Relaxed structures from a DFT study of these cases:
- an As dangling bond (backed by two Ga and one In) with added OH near the interface of Al2O3 on In0.5Ga0.5As(110)
- an As dangling bond (backed by two Ga and one In) near the interface of Al2O3 on In0.5Ga0.5As(110)

They can include metastable forms and reference structures, such as a clean host or a free molecule. Learned potentials proposed many of the starting structures, and made any amorphous part.

A periodic cell (Al60As54Ga30H4In24O91, charge -1, net moment 1 μB), relaxed in r2SCAN:
263
Lattice="11.849 0 0 0 12.4576 0 0.4713 -0.3127 30.4117" pbc="T T T"
As 1.673 4.151 0.129
As 1.638 8.246 0.171
As 7.353 8.274 0.172
As 1.664 0.007 0.271
As 7.798 4.146 0.434
Ga 3.11 6.212 0.489
Ga 9.071 1.91 0.608
Ga 8.889 6.462 0.641
Ga 8.934 10.044 0.705
Ga 2.805 2.127 0.823
Ga 2.752 10.316 0.771
As 7.727 12.293 0.78
H 8.534 12.308 2.062
In 0.241 4.139 2.335
In 0.284 8.234 2.418
In 6.127 4.18 2.51
As 10.447 6.209 2.533
In 6.066 8.226 2.464
In 0.2 12.377 2.459
As 10.498 2.04 2.593
As 4.47 2.131 2.616
As 4.444 6.18 2.589
As 4.413 10.273 2.582
As 10.462 10.263 2.612
In 5.856 12.41 2.687
As 1.741 -0.046 4.607
Ga 9.027 2.029 4.627
As 1.704 4.131 4.566
As 7.687 4.118 4.618
Ga 9.059 6.199 4.619
As 1.748 8.232 4.607
As 7.656 8.255 4.573
Ga 9.02 10.329 4.638
As 7.624 -0.044 4.655
Ga 3.076 2.068 4.683
Ga 3.136 6.169 4.66
Ga 3.083 10.32 4.669
In 0.143 -0.038 6.687
As 4.46 2.042 6.744
As 10.382 2.026 6.706
In 0.132 4.106 6.666
In 6.084 4.105 6.71
As 4.476 6.172 6.724
As 10.386 6.183 6.709
In 6.078 8.247 6.679
In 0.132 8.259 6.671
As 4.481 10.331 6.699
As 10.387 10.344 6.695
In 6.064 -0.035 6.765
Ga 3.098 10.334 8.749
As 1.733 -0.043 8.774
As 7.664 -0.038 8.831
Ga 3.088 2.044 8.821
Ga 9.034 2.033 8.802
As 1.713 4.11 8.77
As 7.666 4.103 8.804
Ga 3.087 6.184 8.769
Ga 9.033 6.183 8.799
As 1.721 8.263 8.757
As 7.671 8.259 8.766
Ga 9.03 10.343 8.769
As 4.466 6.175 10.81
In 6.068 8.245 10.849
As 4.485 10.334 10.78
As 10.381 10.34 10.83
In 6.052 -0.026 10.913
In 11.994 -0.04 10.869
As 4.447 2.035 10.905
As 10.382 2.033 10.886
In 6.064 4.101 10.894
In 11.996 4.096 10.886
As 10.398 6.177 10.878
In 11.994 8.265 10.865
Ga 3.159 10.331 12.85
As 1.758 -0.067 12.94
Ga 3.123 6.177 12.875
As 7.638 8.234 12.942
As 1.764 8.263 12.921
Ga 8.946 10.353 12.851
As 7.61 -0.014 13.011
Ga 3.127 2.018 13.028
Ga 8.988 2.036 12.962
As 1.768 4.098 12.952
As 7.629 4.119 13
Ga 9.028 6.178 12.961
As 4.599 10.395 14.831
In 11.857 -0.088 14.905
As 10.286 10.301 14.869
As 10.432 2.084 14.99
As 4.411 6.156 14.962
As 10.45 6.182 15.005
In 6.021 8.215 15.034
In 11.978 8.333 14.994
In 12.059 4.111 15.06
As 4.469 2.026 15.157
In 6.063 4.095 15.155
In 6.224 0.013 15.295
Ga 2.685 6.407 16.724
Ga 3.091 10.331 16.73
As 1.654 -0.09 16.919
Ga 8.897 10.27 16.92
Ga 9.017 5.996 17.026
Ga 2.834 2.035 17.057
As 7.87 3.854 17.06
As 7.58 8.063 17.149
As 1.488 8.477 17.167
Ga 9.62 1.748 17.334
As 1.524 4.249 17.32
As 7.786 -0.007 17.429
H 4.097 10.495 17.929
O 3.711 6.522 18.327
O 10.329 10.013 18.253
O 10.82 2.865 18.437
O 10.026 5.59 18.829
O 3.399 1.438 18.928
O 10.438 0.524 18.965
Al 11.373 4.473 19.12
O 5.232 3.916 19.241
Al 10.946 11.375 19.188
Al 2.086 0.129 19.305
Al 4.076 5.19 19.408
H 8.162 2.361 19.572
Al 3.871 7.748 19.598
Al 7.044 8.416 19.607
O 5.14 8.956 19.569
O 8.042 9.863 19.635
Al 9.75 9.106 19.686
O 0.751 11.182 19.719
O 8.785 7.665 19.82
Al 11.116 1.875 19.944
Al 4.048 2.634 20.076
O 6.186 11.474 20.053
O 1.03 1.355 20.237
O 2.92 4.098 20.21
Al 9.009 6.031 20.223
O 3.156 11.199 20.209
O 2.301 8.308 20.342
O 8.17 2.825 20.424
O 0.764 5.67 20.389
Al 4.796 10.514 20.364
Al 6.549 3.8 20.54
O 7.362 5.446 20.501
O 4.6 6.446 20.544
Al 1.829 10.051 20.487
O 11.308 8.547 20.628
O 10.954 3.659 20.74
O 10.05 10.746 20.73
Al 6.162 0.531 20.85
O 5.698 2.187 20.808
Al 8.047 11.137 20.77
Al 0.785 7.36 20.885
O 7.883 0.388 21.198
O 6.747 7.935 21.378
Al 1.77 4.606 21.468
O 10.508 1.279 21.6
Al 6.037 6.268 21.588
O 3.377 2.063 21.688
Al 1.699 1.755 21.803
O 9.843 5.979 21.848
Al 8.792 1.674 21.95
O 5.672 4.477 22.02
Al 11.164 9.966 21.95
O 5.003 0.222 22.078
O 1.166 9.944 22.128
O 4.94 10.059 22.134
Al 10.202 4.248 22.247
O 7.747 10.427 22.395
O 1.105 3.243 22.495
Al 6.461 9.195 22.558
O 2.705 5.428 22.711
O 0.581 7.067 22.698
O 8.728 3.297 22.774
Al 4.742 1.898 22.889
O 1.207 0.519 22.977
Al 11.174 0.491 23.041
Al 10.638 7.158 22.998
O 5.227 6.622 23.138
O 10.412 8.884 23.153
O 10.969 11.254 23.262
Al 4.695 11.475 23.29
Al 4.471 5.003 23.385
O 8.934 0.544 23.593
O 11.145 4.463 23.71
Al 1.923 9.616 23.692
O 6.393 1.943 23.799
O 2.88 8.153 23.837
Al 1.991 6.576 23.89
Al 7.96 11.464 23.87
O 4.214 3.36 23.966
Al 7.453 3.359 24.115
O 3.154 10.847 24.127
O 4.01 0.738 24.204
O 6.146 8.724 24.202
O 6.239 11.69 24.156
O 11.08 1.668 24.346
Al 0.426 3.034 24.27
Al 2.234 0.575 24.442
Al 4.534 7.639 24.386
O 10.106 6.742 24.624
Al 10.677 10.059 24.568
O 6.617 4.705 24.761
O 3.663 6.003 24.921
O 0.655 9.672 24.887
O 8.841 10.352 24.927
O 1.985 2.244 24.953
Al 5.962 0.698 25.195
Al 9.402 1.388 25.151
Al 11.222 5.364 25.258
O 8.673 3.004 25.384
O 0.918 6.392 25.375
Al 3.661 2.738 25.501
O 7.68 0.514 25.895
O 12.047 3.857 25.852
Al 6.528 8.502 25.912
O 1.968 -0.213 25.998
Al 3.26 11.035 25.953
O 7.487 6.987 26.077
Al 9.238 7.034 26.15
O 4.795 8.184 26.12
O 5.021 1.825 26.315
O 4.878 11.429 26.273
Al 6.752 5.325 26.376
O 10.743 10.312 26.357
O 2.99 3.965 26.696
Al 3.77 5.599 26.658
Al 0.62 9.942 26.741
Al 8.948 10.125 26.743
O 10.006 1.466 26.829
O 10.179 5.664 26.758
O 2.479 9.712 26.822
O 7.112 9.823 26.915
Al 1.165 6.818 27.122
Al 8.912 3.082 27.165
Al 1.314 3.665 27.204
O 5.325 5.517 27.249
O 9.405 8.384 27.265
O 2.873 6.965 27.425
O 7.674 4.34 27.544
Al 3.71 8.57 27.502
O 12.115 8.269 27.564
Al 7.884 0.365 27.658
Al 5.717 10.735 27.659
Al 1.71 0.33 27.767
O 0.901 1.984 27.788
O 0.733 5.265 27.935
O 0.462 11.465 27.945
O 9.04 11.494 27.936
Al 4.93 1.217 28.042
O 6.25 -0.115 28.244
O 3.353 0.561 28.168
Al 11.034 1.872 28.18
O 7.978 1.998 28.269
O 10.353 3.519 28.316
Al 10.846 5.209 28.335
O 4.707 9.588 28.481
Al 10.627 8.259 28.59
Al 10.683 11.492 28.744
Al 6.891 3.316 28.882
O 5.371 2.549 29.051
O 10.493 6.61 29.338
O 10.664 0.727 29.455
O 10.55 9.823 29.46
H 4.678 5.913 29.786

A periodic cell (Al60As54Ga30H4In24O91), relaxed in r2SCAN:
263
Lattice="11.849 0 0 0 12.4576 0 0.4713 -0.3127 30.4117" pbc="T T T"
As 1.636 4.112 0.154
As 1.616 8.218 0.193
As 7.358 8.272 0.178
As 1.621 12.415 0.32
As 7.814 4.159 0.441
Ga 3.08 6.173 0.494
Ga 9.072 1.919 0.644
Ga 8.898 6.47 0.666
Ga 8.932 10.05 0.72
Ga 2.72 10.28 0.838
As 7.723 12.295 0.798
Ga 2.739 2.077 0.873
H 8.524 12.308 2.084
In 0.21 4.109 2.366
In 0.265 8.203 2.444
In 6.108 4.145 2.505
In 6.051 8.19 2.465
In 0.157 12.339 2.507
As 10.472 2.012 2.645
As 4.443 2.096 2.629
As 4.423 6.143 2.589
As 10.427 6.184 2.57
As 4.394 10.232 2.629
As 10.432 10.224 2.648
In 5.832 12.376 2.696
As 1.678 4.08 4.589
As 7.644 4.063 4.641
Ga 9.018 6.145 4.644
As 1.728 8.18 4.63
As 7.614 8.199 4.595
As 1.714 12.36 4.641
Ga 3.05 2.017 4.702
Ga 8.986 1.977 4.666
Ga 3.114 6.115 4.668
Ga 3.056 10.268 4.717
Ga 8.978 10.271 4.662
As 7.586 12.358 4.677
As 10.342 1.957 6.745
In 6.048 4.035 6.744
In 11.941 4.037 6.681
As 4.438 6.1 6.745
As 10.345 6.112 6.733
In 6.034 8.178 6.7
In 11.942 8.187 6.678
As 10.349 10.272 6.716
In 0.104 12.349 6.711
As 4.42 1.974 6.77
As 4.439 10.262 6.761
In 6.022 12.354 6.784
Ga 8.991 1.946 8.84
Ga 3.033 1.962 8.834
As 1.657 4.024 8.797
Ga 3.043 6.091 8.786
Ga 8.988 6.095 8.816
As 1.677 8.172 8.771
As 7.632 8.172 8.786
Ga 3.047 10.247 8.811
Ga 8.984 10.259 8.781
As 1.682 12.33 8.809
As 7.623 4.015 8.855
As 7.62 12.334 8.853
As 4.436 6.067 10.826
As 4.394 1.936 10.914
As 10.318 1.928 10.944
In 11.933 3.995 10.909
As 10.331 6.074 10.906
In 6.026 8.144 10.86
In 11.929 8.168 10.852
As 4.444 10.225 10.853
As 10.319 10.245 10.85
In 5.994 12.333 10.919
In 11.939 12.316 10.898
In 6.022 3.984 10.953
Ga 3.075 6.074 12.865
As 1.719 8.153 12.894
Ga 3.139 10.209 12.943
Ga 8.866 10.263 12.855
As 1.759 12.265 12.938
As 7.51 -0.131 13.047
Ga 3.075 1.918 13.023
Ga 8.935 1.897 13.034
As 1.724 4 12.967
Ga 8.913 6.041 12.954
As 7.571 8.129 12.972
As 7.542 3.977 13.121
In 11.8 8.139 14.823
As 10.248 10.202 14.834
In 11.909 12.2 14.906
As 10.494 1.896 14.986
As 10.318 6 14.973
As 4.299 6.1 14.997
As 4.477 10.233 15.047
In 12.008 3.999 15.062
In 5.991 8.107 15.085
As 4.405 1.898 15.17
In 5.883 4.025 15.248
In 6.161 -0.12 15.357
Ga 2.512 6.328 16.7
Ga 2.751 9.93 16.782
Ga 8.939 10.23 16.914
As 7.949 3.742 16.983
As 1.667 12.205 16.989
Ga 2.808 1.943 17.057
Ga 8.978 5.992 17.053
As 1.047 8.198 17.104
As 7.578 8.042 17.198
Ga 9.656 1.617 17.295
As 1.446 4.131 17.346
As 7.8 -0.083 17.435
H 3.5 9.49 18.197
O 3.555 6.659 18.253
O 10.376 10.021 18.262
O 10.615 2.875 18.517
O 10.546 0.515 18.934
O 3.412 1.495 18.924
O 7.713 3.477 18.941
O 9.945 5.571 18.871
O 5.037 4.115 19.04
Al 11.322 4.476 19.118
H 8.657 3.403 19.165
Al 11.048 11.37 19.17
Al 2.137 0.17 19.331
Al 3.909 5.379 19.393
Al 3.879 8.007 19.375
Al 7.077 8.513 19.638
O 5.269 9.128 19.569
Al 9.782 9.174 19.722
O 8.093 9.945 19.661
O 0.825 11.223 19.788
O 8.814 7.742 19.866
Al 11.154 1.854 19.961
Al 4.065 2.773 20.002
O 6.298 11.627 20.078
Al 6.413 4.03 20.192
O 2.847 4.187 20.203
O 3.256 11.293 20.212
O 1.098 1.415 20.253
Al 9.005 6.119 20.279
O 2.306 8.393 20.3
O 0.694 5.73 20.385
O 4.597 6.673 20.398
Al 4.915 10.653 20.391
O 5.844 2.353 20.506
Al 1.936 10.124 20.54
O 7.357 5.534 20.558
O 11.323 8.602 20.656
O 10.115 10.815 20.739
Al 8.111 11.268 20.747
Al 6.305 0.738 20.768
O 10.948 3.643 20.754
Al 0.814 7.432 20.863
O 8.05 0.607 21.087
O 6.757 8.02 21.397
Al 1.698 4.673 21.456
Al 5.961 6.379 21.527
O 10.661 1.211 21.657
O 3.523 2.189 21.666
Al 1.844 1.843 21.787
O 5.441 4.573 21.777
O 9.858 5.995 21.877
Al 11.22 10.008 21.958
O 5.225 0.421 22.074
O 5.003 10.215 22.142
Al 9.013 1.466 22.229
Al 10.229 4.264 22.25
O 1.231 10.006 22.156
O 7.784 10.553 22.384
O 1.143 3.272 22.499
O 8.764 3.201 22.601
Al 6.501 9.296 22.558
O 2.656 5.498 22.678
O 0.603 7.122 22.689
O 1.418 0.552 22.947
Al 4.835 2.018 22.941
Al 11.472 0.469 23.046
Al 10.668 7.209 23.001
O 5.218 6.645 23.113
Al 4.374 5.064 23.234
O 10.449 8.935 23.162
O 11.061 11.288 23.293
Al 4.772 11.642 23.263
O 8.958 0.487 23.704
O 11.146 4.445 23.728
Al 1.988 9.702 23.719
O 2.924 8.23 23.822
O 6.474 2.011 23.853
Al 2.005 6.661 23.898
Al 7.977 11.435 23.947
O 4.31 3.47 23.994
Al 7.607 3.358 24.095
O 3.211 10.956 24.136
O 4.113 0.798 24.16
O 6.181 8.767 24.184
O 6.278 11.737 24.199
O 11.188 1.623 24.342
Al 0.484 3.054 24.288
Al 4.564 7.678 24.375
Al 2.366 0.613 24.468
O 6.932 4.804 24.649
O 10.16 6.779 24.628
Al 10.735 10.08 24.588
O 2.08 2.294 24.929
O 3.63 6.072 24.881
O 0.714 9.719 24.909
O 8.882 10.319 24.951
Al 6.031 0.743 25.246
Al 9.521 1.335 25.221
O 8.831 2.973 25.34
Al 11.261 5.392 25.265
O 0.94 6.443 25.38
Al 3.722 2.846 25.531
O 7.742 0.528 25.95
O 12.109 3.887 25.856
Al 6.574 8.55 25.902
O 2.064 -0.14 26.03
Al 3.329 11.079 25.975
O 7.549 7.056 26.077
O 4.84 8.216 26.107
Al 9.298 7.082 26.159
O 5.039 1.863 26.324
Al 6.867 5.36 26.283
O 4.936 11.503 26.31
O 10.789 10.359 26.366
Al 3.805 5.66 26.611
O 3.017 4.034 26.709
O 10.225 5.698 26.763
O 2.534 9.757 26.823
Al 0.667 9.986 26.764
Al 9.001 10.145 26.781
O 10.114 1.473 26.868
O 7.155 9.867 26.922
Al 9.003 3.102 27.147
O 5.391 5.489 27.078
Al 1.208 6.862 27.132
Al 1.351 3.714 27.24
O 9.469 8.418 27.293
O 2.924 7.007 27.421
O 7.751 4.359 27.481
Al 3.762 8.608 27.496
O 12.168 8.316 27.582
Al 7.931 0.387 27.717
Al 5.769 10.777 27.688
Al 1.771 0.372 27.799
O 0.961 2.023 27.81
O 0.772 5.314 27.946
O 0.512 11.507 27.953
O 9.094 11.518 27.97
Al 4.97 1.262 28.07
O 3.401 0.602 28.25
Al 11.103 1.905 28.242
O 6.295 -0.074 28.288
O 8.059 2.037 28.262
O 10.418 3.553 28.318
Al 10.885 5.251 28.351
O 4.76 9.612 28.477
Al 10.686 8.29 28.626
Al 6.964 3.364 28.844
Al 10.74 11.523 28.786
O 5.441 2.62 29.014
O 10.529 6.641 29.359
O 10.708 0.753 29.502
O 10.594 9.852 29.493
H 4.626 5.87 29.763

A periodic cell (Al60As54Ga30H4In24O91, charge +1, net moment 1 μB), relaxed in r2SCAN:
263
Lattice="11.849 0 0 0 12.4576 0 0.4713 -0.3127 30.4117" pbc="T T T"
As 1.614 4.108 0.144
As 1.593 8.215 0.19
As 7.339 8.28 0.17
As 1.587 12.404 0.327
As 7.812 4.175 0.447
Ga 3.057 6.17 0.486
Ga 9.059 1.931 0.653
Ga 8.884 6.489 0.672
Ga 8.91 10.061 0.719
Ga 2.691 10.275 0.846
As 7.706 12.306 0.794
Ga 2.705 2.064 0.867
H 8.503 12.317 2.082
In 0.18 4.106 2.356
In 0.242 8.201 2.44
In 6.084 4.137 2.491
In 6.026 8.183 2.452
In 0.122 12.33 2.51
As 4.416 2.089 2.618
As 4.4 6.134 2.579
As 10.407 6.184 2.576
As 4.371 10.225 2.628
As 10.45 2.009 2.659
As 10.404 10.216 2.651
In 5.806 12.371 2.68
As 7.616 4.048 4.632
As 1.651 4.066 4.578
Ga 8.988 6.13 4.641
As 1.706 8.166 4.623
As 7.584 8.182 4.589
As 1.688 12.345 4.638
Ga 3.021 2.001 4.689
Ga 8.954 1.962 4.672
Ga 3.087 6.099 4.656
Ga 3.03 10.255 4.711
Ga 8.944 10.255 4.656
As 7.557 12.343 4.667
In 6.017 4.009 6.725
In 11.908 4.013 6.665
As 4.408 6.073 6.737
As 10.314 6.088 6.731
In 6.002 8.152 6.688
In 11.911 8.161 6.658
As 10.32 10.247 6.707
In 11.921 12.325 6.7
As 10.312 1.932 6.758
As 4.388 1.951 6.761
As 4.412 10.239 6.755
In 5.989 12.333 6.765
Ga 2.997 1.928 8.816
Ga 8.954 1.911 8.848
As 1.621 3.989 8.787
As 7.591 3.978 8.839
Ga 3.007 6.057 8.768
Ga 8.948 6.06 8.806
As 1.646 8.138 8.752
As 7.596 8.14 8.78
Ga 3.013 10.214 8.793
Ga 8.954 10.223 8.762
As 1.65 12.298 8.801
As 7.591 12.297 8.836
As 4.404 6.022 10.809
In 5.987 8.102 10.848
In 11.885 8.107 10.815
As 4.397 10.179 10.846
As 10.3 10.204 10.828
As 4.361 1.889 10.9
In 5.982 3.939 10.918
In 11.896 3.955 10.893
As 10.288 6.026 10.902
In 5.956 12.285 10.882
In 11.911 12.279 10.887
As 10.282 1.883 10.982
Ga 8.847 10.211 12.817
As 1.697 3.938 12.947
Ga 3.073 6.004 12.859
As 1.668 8.052 12.858
Ga 3.035 10.121 12.892
As 1.712 12.227 12.945
Ga 3.062 1.873 13.011
Ga 8.834 1.868 13.028
Ga 8.887 5.993 12.956
As 7.555 8.091 12.955
As 7.468 12.26 13.026
As 7.497 3.947 13.09
In 11.797 8.048 14.813
As 10.259 10.129 14.781
In 11.879 12.161 14.925
As 10.293 5.916 14.991
As 4.358 6.026 14.967
As 4.325 10.07 14.995
As 10.432 1.859 15.079
In 12.036 3.964 15.07
In 5.994 8.053 15.065
As 4.409 1.875 15.155
In 5.912 12.142 15.191
In 5.983 3.955 15.273
Ga 2.589 6.364 16.642
Ga 2.663 9.924 16.799
Ga 8.961 9.968 16.829
Ga 2.81 1.996 17.037
As 1.641 12.243 16.996
Ga 9.043 5.88 17.109
As 1.018 8.152 17.102
As 7.702 12.028 17.083
As 7.565 7.898 17.211
As 1.539 4.218 17.297
Ga 10.132 1.803 17.47
As 7.411 4.117 17.606
H 7.787 1.688 17.724
O 8.364 2.471 17.92
H 3.464 9.534 18.196
O 10.358 10.062 18.244
O 3.522 6.719 18.267
O 11.099 2.952 18.575
O 3.405 1.525 18.905
O 10.018 5.569 18.911
O 10.54 0.623 18.963
O 4.856 4.185 19.066
Al 11.039 11.429 19.136
Al 11.487 4.608 19.22
Al 2.156 0.205 19.335
Al 3.738 5.438 19.444
Al 3.879 8.059 19.378
O 5.284 9.17 19.541
Al 7.087 8.528 19.628
O 8.088 9.975 19.648
Al 9.789 9.204 19.714
O 0.812 11.266 19.779
O 8.829 7.761 19.873
Al 4.022 2.808 19.984
O 6.322 11.726 19.982
Al 11.279 1.942 20.075
Al 6.287 4.144 20.141
O 3.268 11.339 20.194
O 1.17 1.415 20.334
O 5.944 2.407 20.282
O 2.731 4.184 20.255
Al 9.017 6.125 20.282
O 2.305 8.448 20.299
Al 4.95 10.723 20.331
O 0.704 5.788 20.393
O 4.539 6.708 20.426
O 7.354 5.531 20.543
Al 1.939 10.178 20.534
O 11.33 8.657 20.644
Al 6.359 0.817 20.733
O 10.113 10.868 20.712
O 11.036 3.702 20.837
Al 8.144 11.294 20.75
Al 0.822 7.498 20.88
O 8.098 0.635 21.068
O 6.741 8.039 21.381
Al 1.635 4.687 21.537
Al 5.93 6.412 21.531
O 10.706 1.241 21.687
O 3.604 2.229 21.67
O 5.398 4.592 21.755
Al 1.93 1.861 21.854
O 9.851 6.02 21.895
Al 11.227 10.056 21.947
O 5.318 0.51 22.064
O 5.042 10.295 22.085
Al 9.045 1.486 22.238
O 1.242 10.049 22.151
Al 10.227 4.297 22.299
O 7.798 10.58 22.372
Al 6.503 9.333 22.539
O 8.789 3.215 22.625
O 1.187 3.262 22.577
O 2.636 5.527 22.706
O 0.602 7.154 22.69
O 1.464 0.564 22.989
Al 4.875 2.06 22.997
Al 10.666 7.242 23.015
Al 11.517 0.497 23.078
O 5.223 6.654 23.127
O 10.456 8.971 23.143
Al 4.805 11.7 23.231
Al 4.352 5.091 23.252
O 11.068 11.321 23.283
O 8.973 0.512 23.71
Al 2.01 9.742 23.715
O 11.176 4.476 23.755
O 2.934 8.259 23.808
O 6.492 2.041 23.9
Al 2.005 6.703 23.923
Al 7.994 11.459 23.947
O 4.32 3.505 24.028
O 4.131 0.808 24.134
Al 7.637 3.373 24.124
O 3.259 10.966 24.135
O 6.175 8.801 24.162
O 6.295 11.759 24.189
Al 0.505 3.069 24.344
O 11.214 1.635 24.38
Al 4.569 7.706 24.378
Al 2.399 0.64 24.512
O 6.979 4.838 24.643
O 10.18 6.817 24.644
Al 10.749 10.106 24.581
O 3.628 6.107 24.893
O 0.731 9.754 24.899
O 8.893 10.334 24.942
O 2.112 2.313 24.979
Al 9.533 1.343 25.246
Al 6.036 0.727 25.29
Al 11.281 5.425 25.293
O 8.861 2.989 25.359
O 0.95 6.484 25.403
Al 3.738 2.896 25.58
O 12.132 3.92 25.894
Al 6.59 8.588 25.885
O 7.762 0.533 25.963
Al 3.372 11.089 25.973
O 2.106 -0.132 26.055
O 7.564 7.096 26.067
O 4.856 8.252 26.102
Al 9.313 7.117 26.173
O 5.035 1.876 26.336
Al 6.894 5.394 26.277
O 4.973 11.562 26.309
O 10.804 10.39 26.352
Al 3.817 5.697 26.627
O 3.026 4.077 26.747
O 10.234 5.728 26.777
O 2.554 9.778 26.815
Al 0.682 10.019 26.762
Al 9.02 10.174 26.78
O 10.124 1.486 26.893
O 7.17 9.901 26.91
O 5.409 5.515 27.056
Al 9.024 3.131 27.163
Al 1.222 6.901 27.159
Al 1.364 3.745 27.297
O 9.483 8.453 27.304
O 2.942 7.042 27.436
O 7.769 4.393 27.482
Al 3.781 8.638 27.498
O 12.18 8.357 27.59
Al 7.961 0.415 27.734
Al 5.797 10.813 27.692
Al 1.792 0.384 27.826
O 0.976 2.035 27.825
O 0.779 5.358 27.971
O 0.52 11.527 27.956
O 9.114 11.536 27.981
Al 4.984 1.288 28.093
O 6.318 -0.042 28.3
O 3.42 0.622 28.29
Al 11.118 1.924 28.263
O 8.068 2.069 28.266
O 10.438 3.579 28.329
Al 10.891 5.283 28.369
O 4.776 9.654 28.466
Al 10.7 8.321 28.64
Al 6.974 3.4 28.844
Al 10.754 11.544 28.808
O 5.449 2.662 29.011
O 10.529 6.673 29.371
O 10.713 0.774 29.522
O 10.6 9.876 29.513
H 4.598 5.866 29.75
